Computed values

Calculations on a surface Ti atom (bonded to 5 O, and to S of the adsorbate; 2.6 Å below the adsorbate-free surface's top heavy atom) beside intact adsorbed EtSH on chlorinated rutile TiO2(110), with 2.6 terminal Cl and 2.6 bridging Cl per nm² (θ = 0.87 nm⁻²) with r2SCAN ΔSCF on r2SCAN+rVV10 geometries (remark: its lab check passed, but had no case like this; its calibration, in a metal, may not carry over; less sure, as electrons probably drifted into a level that the hole pulls down; less sure for a transition metal in a compound) yield a BE(Ti 2p3/2) relative to E_vac of the surface prior to adsorption (single-line experimental calibration) of 464.22 eV.
With harmonic transition-state theory on r2SCAN+rVV10//rev-vdW-DF2, we obtain for the reaction RhCp(CO)2* → Rh(cyclo[CCHCHCHCH])(CO)2* + H* on Si-terminated MnP-type RhSi(011) (axes b < a < c) (remark: the same calculation in rev-vdW-DF2 missed its lab check on barriers; an adsorbate's ring lies on the surface, and has nearly left its metal) a common logarithm of the rate constant of the back reaction in s⁻¹ per site, at 300 °C and unit coverages of -4.3.
With transition-state theory on rev-vdW-DF2//r2SCAN+rVV10, we obtain for the ligand transfer F* + B(OCH3)3 → OCH3* + BF(OCH3)2, which hands OCH3 to a top Hf atom (originally bonded to 5 F and 3 O) on fluorinated m-HfO2(-111) with 18.3 F/nm² (1.31 nm² supercell) (remark: r2SCAN+rVV10 missed its lab check on barriers; a higher saddle may lie on the way; the barrier may be largely the molecule's release from another site; the starting site has a lower form; the surface is metastable, as it has a lower form) a base-10 logarithm of the forward rate per unoccupied site in s⁻¹, from the gas at 1 Torr, 150 °C of -3.8, a base-10 logarithm of the forward rate per unoccupied site in s⁻¹, from the gas at 1 Torr, 250 °C of -3.2, a base-10 logarithm of the forward rate per unoccupied site in s⁻¹, from the gas at 1 Torr, 350 °C of -2.7, a log10 of the unimolecular rate constant in s⁻¹ at 150 °C, adsorbed state to transition state of 4.0, a log10 of the unimolecular rate constant in s⁻¹ at 250 °C, adsorbed state to transition state of 5.9 and a log10 of the unimolecular rate constant in s⁻¹ at 350 °C, adsorbed state to transition state of 7.1.
Calculations on an O atom (bonded to 1 In and 2 Ga; 3.31 Å from the defect) at an O vacancy holding one H (charge +1; as H on metal; the missing O was bonded to 1 In and 2 Ga; nearest metals Ga at 1.7 Å, In at 2.2 Å, Ga at 2.8 Å, Ga at 3.0 Å and Ga at 3.3 Å) in amorphous In-Ga mixed oxide with a molar In-to-Ga ratio of 1:5 with HSE06 on r2SCAN geometries (remark: such values missed their lab check; a learned potential made the glass; includes a lasting rearrangement of the glass; the sign means little, as η is near 1) yield a ¹⁷O quadrupolar coupling constant C_Q of 5.29 MHz.
Calculations on the V(Au)–Mo(Au) pair in Au (lowest-energy structure on the migration pathway) with DFT-PBEsol (remark: this method missed its lab check) yield a relaxation volume of -7.9 Å3.
Calculations on a Ga vacancy near the interface of pseudomorphic Al0.25Ga0.75N on GaN(0001) (4.2 Å into the Al0.25Ga0.75N from interface 1, the Ga face, (0001), of GaN against Al0.25Ga0.75N, at a site bonded to 4 N) with DFT-HSE06 (remark: one site in one model; the defect moves or rebonds away from this site; this method missed its lab check) yield a 14N isotropic hyperfine interaction at the main spin-bearing atom, charge state +2 of 54.2 MHz.
Calculations on O on As's site next to Te on As's site in zinc-blende GaAs in F-43m (charge +1, spin 1/2, about C1 symmetry, nucleus: Ga with 4 As at 2.45 Å, 4.05 Å from the atom with the most spin, the higher in isotropic coupling's size of 2 such) with r2SCAN on HSE06 geometries (remark: this charge is never the stable one; the isotropic part lacks core polarization; in a test radical the isotropic part was over 25% off the all-electron value) yield a ⁶⁹Ga isotropic hyperfine coupling of 122 MHz and a ⁶⁹Ga anisotropic hyperfine parameter b (A∥ = a + 2b) of 5.94 MHz.
Calculations on a Zn atom (bonded to 4 O at 1.89 to 2.09 Å) in amorphous Ga-Zn mixed oxide with a molar Ga-to-Zn ratio of 1:2 (sample 5, generated by quenching, no defect introduced) with r2SCAN with semicore states (remark: such values missed their lab check; a learned potential made the glass) yield a ⁶⁷Zn quadrupolar coupling constant C_Q of 25.3 MHz.
With DFT-r2SCAN, we obtain for AlCo in Pm-3m, #221 (constant hydrostatic P = −2 GPa, (110)[001] shear, other σ_ij relaxed, stress and strain referenced to the state under P alone) (remark: run without spin, though a magnetic state lies lower at the highest stress) a lowest phonon frequency on a small supercell's q-grid at shear strain γ = 24.5% (zone-center acoustic modes omitted, negative for an unstable mode) of 1.37 THz.
With RPBE on rescaled r2SCAN geometries, we obtain for interstitial Ar in Ta in Im-3m (most stable site, Ar next to 6 Ta, Ar taken from Ar gas) (remark: not checked against measurements) a solution energy E_sol excluding zero-point energy of 9.16 eV and a ΔE_sol (with r2SCAN ZPE correction) of 9.21 eV.
With r2SCAN ΔSCF on r2SCAN+rVV10 geometries, we obtain for a surface In atom (bonded to 3 P, and to S of the adsorbate; 0.5 Å below the adsorbate-free surface's top heavy atom) beside intact adsorbed H2S on bare InP(110) (coverage 0.68 per nm²) (remark: its lab check passed, but had no case like this) an In 3d5/2 core-level shift with respect to the substrate line of 0.08 eV, an In 3d5/2 CLS in the initial-state approximation, relative to the substrate peak of -0.11 eV and an In 3d5/2 final-state shift vs. the substrate line of 0.19 eV.
With harmonic transition-state theory on RPBE//rev-vdW-DF2, we obtain for N2H4(ads) → NH2NH(ads) + H(ads) on Mo(321) at a NH precoverage of 12.6 nm⁻² (supercell area of 1.11 nm²) (remark: any barrier to entering the layer is left out) a log10(s_r) at 300 °C, with s_r the reactive sticking coefficient without blocking by the layer of -6.7.
With r2SCAN on HSE06 geometries, we obtain for the V(C)–Be(C) pair in diamond (C) (charge -1, spin 1/2, about Cs symmetry, nucleus: C with 3 C at 1.51 to 1.53 Å and 1 Be at 1.74 Å, 4.02 Å from the atom with the most spin) (remark: in a test radical the isotropic part was over 25% off the all-electron value) a ¹³C Fermi contact term a of 42.0 MHz and a dipolar ¹³C hyperfine coupling constant T (A∥ = a_iso + 2T) of 8.34 MHz.
With DFT-PBEsol, we obtain for Lu-doped polar orthorhombic ZrO2 (Pca2₁) with Lu on 6.25% of cation sites and charge-compensating vacancies on 1.56% of O sites (ε = +2% (biaxial), (001) film, Zr30Lu2O63 SQS supercell, uniform P reversal along the tetragonal-mediated path) (remark: not checked against measurements; the tetragonal structure is no minimum here, so the path may pass by others) an energy of the switched state relative to the initial state, with the dopant sites unchanged of 7.3 meV per formula unit and a ½ΔP on switching, c-axis component of 42.8 μC/cm².
With binary-encounter-Bethe (BEB) theory on G0W0 levels//ωB97X-D3(BJ), we obtain for gaseous SiHMeCl2 (name: dichloro(methyl)silane) (remark: not checked against measurements) a total electron-impact ionization cross section at 100 eV of 12.6 Å², a total electron-impact ionization cross section at 200 eV of 9.64 Å², a total electron-impact ionization cross section at 500 eV of 5.48 Å² and a total electron-impact ionization cross section at 1000 eV of 3.28 Å².
With r2SCAN+rVV10, we obtain for Ag adatom/4H-SiC(0001):H (one H on each outermost Si) a shortest distance to an H atom at the most stable adsorption site of 2.26 Å, a height above the topmost atom of the clean surface at the most stable adsorption site of 1.44 Å, a Bader charge q in the most favorable site of 0.00 e and an adatom local spin magnetic moment, magnitude, by Hirshfeld analysis at the energetically most favourable site of 0.75 μB.